Formula	Case	Theory	Remark	Result
Li at the Σ9 (114)[1-10] symmetric tilt grain boundary in bcc Mo	one solute atom per 0.84 nm²	GGA-PBEsol	only its sign in r2SCAN was checked against measurements	Δ(2γ_int) per solute atom in the Rice-Wang model, solute at its most stable site on either fracture surface (negative = embrittling) -1.63 eV
Cu substitution for Si at the (111) TB in MnP-type NiSi	solute coverage of one atom per 1.14 nm²	RPBE	not checked against measurements; the cut leaves faces that lie above the crystal's plain ones	free-surface minus interface segregation energy per solute atom (Rice-Wang, negative = embrittling), with the solute at its as-cleaved surface site -0.23 eV
Ta at the CSL interface of Mo(110) with two graphene layers	one solute atom in 1.12 nm², cells matched 16:22 at the surfaces, in-plane twist 6.2°, graphene strains -0.1% and -2.6%	r2SCAN+rVV10	the same calculation in r2SCAN missed its lab check; an idealized interface, with no sites tried inside the graphene	Rice-Wang strengthening energy per solute atom (negative if embrittling) with the solute on the graphene fracture surface 7.33 eV; ΔW$_{sep}$ per area, solute on the graphene fracture surface 1.05 J/m^2
interstitial Al at the (11-21) twin boundary in WC-type TaN	one solute atom per 0.66 nm²	RPBE	not checked against measurements	free-surface minus interface segregation energy per solute atom (Rice-Wang, negative = embrittling), with the solute at its as-cleaved surface site -2.79 eV
B-for-Si substitution at the CSL interface of B20 CoSi(001) and TiN(111) (N-terminated)	1 solute per 1.15 nm², 6:15 surface unit cell match, twist angle 0°, TiN strain 1.5% and -2.4%	GGA-PBEsol	the same calculation in r2SCAN missed its lab check; an idealized interface, with no sites tried inside the TiN; the interface was relaxed in a higher electronic state	Rice-Wang change in work of separation per solute atom, solute on the TiN fracture surface (negative if embrittling) -0.70 eV
Ta→Al substitution (Ta in place of Al) at the Σ3 (112)[1-10] symmetric tilt GB in CsCl-structure RhAl	solute coverage of one atom per 0.87 nm²	RPBE	not checked against measurements	free-surface minus interface segregation energy per solute atom (Rice-Wang, negative = embrittling), with the solute at its as-cleaved surface site 0.60 eV
Ti substituting for Ru at the Σ5 (210)[001] symmetric tilt grain boundary in RuAl with the CsCl structure	solute coverage of one atom per 1.19 nm²	RPBE	not checked against measurements	Δ(2γ_int) per solute atom in the Rice-Wang model, solute at its most stable site on either fracture surface (negative = embrittling) -0.42 eV
Ag at the Σ3 (111)[1-10] symmetric tilt grain boundary in fcc Rh	one solute atom per 0.75 nm²	GGA-PBEsol	only its sign in r2SCAN was checked against measurements	Δ(2γ_int) per solute atom in the Rice-Wang model, solute at its most stable site on either fracture surface (negative = embrittling) -0.97 eV
P substituting for Al at the coincidence interface of Al3Sc(111) with N-terminated WC-type TaN(0001)	one solute atom per 0.87 nm², matched at 1:4 surface cells, rotated by 0°, TaN strained by -1.6% and -1.6%	GGA-PBEsol	the same calculation in r2SCAN missed its lab check; an idealized interface, with no sites tried inside the TaN; the conductor would break within itself first; the fracture surfaces are metastable	Rice-Wang change in work of separation per solute atom, solute on the Al$_3$Sc fracture surface (negative if embrittling) -0.92 eV
Al substituting for W at the coincidence interface of tetragonal WSi2(110) with N-terminated TiN(111)	one solute atom per 0.71 nm², matched at 4:9 surface cells, rotated by 0.2°, TiN strained by 1.2% and 0.4%	GGA-PBEsol	the same calculation in r2SCAN missed its lab check; an idealized interface, with no sites tried inside the TiN; the fracture surfaces are metastable	Rice-Wang change in work of separation per solute atom, solute on the WSi$_2$ fracture surface (negative if embrittling) -0.45 eV
Mn substitution for Si at the (103)[010] symmetric tilt GB in C11b-type MoSi$_2$	solute coverage of one atom per 0.99 nm²	r²SCAN	not checked against measurements	Δ(2γ_int) per solute atom in the Rice-Wang model, solute at its most stable site on either fracture surface (negative = embrittling) 0.55 eV; change in the Griffith work of interfacial separation due to the solute (most stable site on either fracture surface) 0.09 J/m^2; ΔE$_{seg}$,surf vs substitutional site in bulk MoSi$_2$, most stable site on either fracture surface, negative if bound -0.89 eV
Ni at the coincidence boundary between Mo (110) and Ru (0001)	Γ = 1/1.05 atoms/nm², 15:16 interface supercell, twisted by 24.7°, Ru lattice strained 3% and 0.9%	GGA-PBEsol	the same calculation in r2SCAN missed its lab check; an idealized interface, with no sites tried inside the Ru	Rice-Wang ΔW$_{sep}$ per solute, solute retained on the cleaved Mo surface (< 0 embrittling) 0.02 eV